DFT results

trigonal Al2Ge2Mg (#164) by r²SCAN -> shear modulus of elasticity 40 GPa, Young's modulus 100 GPa
hexagonal GdHgPd (#189) by r²SCAN -> shear modulus of elasticity 25 GPa, Young's modulus 68 GPa
hexagonal Gd2O2S (P-3m1) by r²SCAN -> shear modulus of elasticity 66 GPa, Young's modulus 167 GPa
PbMg(CO3)2 (R-3) by r2SCAN+rVV10 -> shear modulus of elasticity 39 GPa, Young's modulus 104 GPa
cubic Al2FeRu (#225), spin-unpolarized by r²SCAN -> shear modulus of elasticity 110 GPa, Young's modulus 280 GPa
C11b Cr2Al (I4/mmm), no spin by r²SCAN -> shear modulus of elasticity 114 GPa, Young's modulus 288 GPa
hexagonal C5V2W3 (#187) by r²SCAN -> shear modulus of elasticity 216 GPa, Young's modulus 539 GPa
LuNiIn2 (Cmcm) by r²SCAN -> shear modulus of elasticity 48 GPa, Young's modulus 122 GPa
Cs3AuPbGe3 (Pmm2) by r2SCAN+rVV10 -> shear modulus of elasticity 9 GPa, Young's modulus 23 GPa
cubic Ag9In3Tm4 (#221) by GGA-PBE -> shear modulus of elasticity 19.1 GPa, Young's modulus 53 GPa
Li3SbO4 (C2/c) by r²SCAN -> shear modulus of elasticity 64.2 GPa, Young's modulus 158 GPa
monoclinic O3PdZn2 (#10) by r²SCAN -> shear modulus of elasticity 38 GPa, Young's modulus 103 GPa
orthorhombic Co2MoP3Re3 (#38), spin-unpolarized by r²SCAN -> shear modulus of elasticity 137 GPa, Young's modulus 355 GPa
rhombohedral B2KO6Pa (#148) by r2SCAN+rVV10 -> shear modulus of elasticity 25 GPa, Young's modulus 64 GPa
PtO2 (Pa-3) by r²SCAN -> shear modulus of elasticity 148 GPa, Young's modulus 379 GPa
BaPb2F6 (I4/mmm) by r²SCAN -> shear modulus of elasticity 25 GPa, Young's modulus 66 GPa